β′-TaRu ([001] axis strained uniaxially by -1.5%) was studied in HSE06, where its calculated bandgap equals 0.00 eV.
Sr₂ScNbO₆ (P4/mcc) was studied in r²SCAN, where its average volume per atom equals 13.2 Å^3/atom.